{"formula": "Cd15Zn16AlPTe31", "sg": "Cm, #8", "xc": "DFT (r2SCAN)", "total magnetic moment per atom [μB per atom]": 0.0}
{"formula": "Ag4ScSn3Te8", "sg": "R-3m, #166", "case": "(10-17)-oriented surface", "xc": "DFT (r2SCAN)", "specific surface energy [J/m2]": 0.3}
{"formula": "WBSeS2", "sg": "R3m", "case": "interstitial H", "xc": "r2SCAN+rVV10, against HSE06's band edges", "donor depth below E_c [eV]": 0.45, "energy of the defect's acceptor level (E_VBM = 0) [eV]": 1.13, "depth of the defect's deepest level from the nearer band edge [eV]": 0.45, "E_f(H_i⁺, E_F = E_VBM) [eV]": 1.61}
{"formula": "Ba3MgSi2O8", "sg": "P-3m1, #164", "xc": "DFT (r2SCAN)", "E_form [eV atom⁻¹]": -3.2}
{"formula": "CoMnV5N7", "sg": "P3m1", "case": "no spin", "xc": "DFT (r2SCAN)", "theoretical density [g/cm3]": 6.66, "cohesion energy [eV atom⁻¹]": 5.58, "electronic DOS g(E_F) [per eV per atom]": 0.331}
{"formula": "Bi2Nb4O13", "sg": "Cmc2_1, #36", "xc": "r2SCAN+rVV10", "total magnetic moment per atom [μB per atom]": 0.0}
{"formula": "GaMo3Te3", "sg": "P63/m", "xc": "DFT (r2SCAN)", "surface area fraction of the dominant form on the equilibrium crystal shape [%]": 96, "flatness of the equilibrium crystal shape": 1}
{"formula": "Cd3Zn7Al4Se15", "sg": "P1, #1", "case": "neutral Cd-site vacancy (V_Cd)", "xc": "DFT (r2SCAN)", "net moment change per monovacancy (ΔM_vac) [μ_B]": 0.00}